We ran r2SCAN meta-GGA on the Rh2Sn/AlN (0001) interface and found that its interfacial energy γ is 2.23 J/m^2. We ran r2SCAN meta-GGA on the Ru2Si/AlGaSb2 (001) interface and found that its interfacial energy γ is 1.00 J/m^2.